| Formula | Case | Theory | Remark | Quadrupole coupling C_Q of ¹⁷O [MHz] |
|---|---|---|---|---|
| InGaZnO₄ in the amorphous phase | O atom (bonded to 1 Ga and 2 Zn at 1.84 to 1.92 Å), defect-free, quenched sample 3 | r2SCAN with semicore states | such values missed their lab check; a learned potential made the glass | 5.53 |